Calculated properties

Calculations on an O atom (neighbours Ga at 1.84 Å (which has 4 O), Ga at 1.84 Å (3 O), Zn at 1.96 Å (4 O); 2.39 Å from the defect) at an O vacancy holding one H (charge -1; as H on metal; the missing O was bonded to 3 Ga; nearest metals Ga at 1.8 Å, Ga at 2.4 Å, Ga at 2.5 Å, Ga at 2.6 Å and Zn at 3.0 Å) in Ga-Zn-O in the amorphous phase (Ga:Zn at. ratio 2:1) with r2SCAN (remark: such values missed their lab check; a learned potential made the glass; metals trap two of the electrons, and in HSE06 such forms are almost never as stable as charge +1) yield a C_Q(¹⁷O) of 5.38 MHz and an EFG tensor asymmetry of 0.42.
With harmonic transition-state theory on r2SCAN+rVV10//rev-vdW-DF2, we obtain for the reaction Al(CH3)3Cl* + RuCl(CO)3* → Ru(CH3)Cl(CO)3* + Al(CH3)2Cl* on the Al-terminated RuAl(100) surface (remark: the same calculation in rev-vdW-DF2 missed its lab check on barriers) a log10(k_rev/s⁻¹) at 300 °C, per site at unit coverages of 8.5.
With r2SCAN, we obtain for wurtzite AlN with Si on 18.8% of the cation sites and compensating vacancies on 6.25% of the cation sites (stress-free, one quasi-random Al36Si9N48 cell) an open-circuit longitudinal sound velocity along the c axis of 10.80 km s⁻¹.
With optB88-vdW//rev-vdW-DF2, we obtain for the reaction Ru(dmbd)(CO)3* → Ru(CO)3* + dmbd* on Ru(0001) (dmbd: 2,3-dimethylbutadiene) (remark: the same calculation in rev-vdW-DF2 missed its lab check; a ligand is bound by another atom than usual; the path may rise further; only an estimate, as no saddle converged) an activation energy from the adsorbed reactant of 1.31 eV.